At the r²SCAN+rVV10 level, a surface O atom (bonded to 2 Hf; level with the adsorbate-free surface's top heavy atom) beside intact adsorbed iPrOH on bare m-HfO₂(001) surface (adsorption density 0.95 nm⁻²) (remark: the surface is metastable, as it has a lower form; at best metastable, as a reacted form is lower; a bond of the surface opens) shows an O-Hf bond length (min) of 1.94 angstrom and a max. O-Hf bond distance of 2.03 angstrom.